Calculated properties

1. Ag₂AuTlTiS₄ (No. 111): PBEsol+DMFT largest persistent d-electron local moment in the paramagnet 0.045 Bohr magnetons, largest instantaneous d-shell magnetic moment 1.501 Bohr magnetons
2. La₂ZnAl₃ (No. 166): HSE06 calculated energy gap 0.00 eV
3. Ba₃Sr₃As₄P₂ (No. 189): r²SCAN+SOC calculated smallest valence-to-conduction band gap at the same k-point 0.914 eV
4. Sr2Rh3Zn (R-3m), on the lattice of La2Rh3Zn: r²SCAN+SOC calculated energy gap 0.00 eV
5. Zr₄CN₂O (No. 10): r2SCAN (remark: doubtful: two programs disagree under PBEsol) enthalpy of formation -1.96 eV per atom
6. Ba₂AuAs (No. 225): PBEsol compression modulus 41 GPa
7. WIr₄Al₅ (No. 123): r²SCAN+rVV10 (remark: doubtful: it includes the strain energy of another functional's geometry) enthalpy of formation -0.80 eV per atom
8. MnTe (manganese telluride) (No. 36), (100) in-plane biaxial strain of +2.4%, no out-of-plane cell relaxation: DD-RSH-CAM max. atomic spin moment m_s 4.675 Bohr magnetons [measured: unstrained MnTe (NiAs type, P63/mmc): ordered moment = 5 μB (for Mn)]
9. Ti₂V₂C₃ (No. 139): HSE06 (remark: doubtful: it includes the strain energy of another functional's geometry) enthalpy of formation -0.73 eV per atom
10. Ba2CaBi2 (P-3m1): r2SCAN enthalpy of formation -1.04 eV per atom
11. ScRuP (P-62m): PBEsol+DMFT calculated energy gap 0.00 eV
12. Sc₃Pd₂Au (No. 123): PBEsol+DMFT largest persistent d-electron local moment in the paramagnet 0.000 Bohr magnetons, largest instantaneous d-shell magnetic moment 0.736 Bohr magnetons, m*/m_band 1.004
13. ZrPd₂ (No. 139): r2SCAN V/N 17.2 Å^3/atom
14. Ru₂AlCu (No. 166): r2SCAN (remark: without LO-TO splitting) maximum zone-center phonon frequency (no LO-TO splitting) 375 cm⁻¹
15. BaMg₄O₅ (No. 12): r2SCAN enthalpy of formation -2.73 eV per atom
16. Co₂FeAl (No. 225), uniaxially strained by -2.4% along [001]: PBEsol+DMFT largest persistent d-electron local moment in the paramagnet 2.532 Bohr magnetons, largest instantaneous d-shell magnetic moment 2.751 Bohr magnetons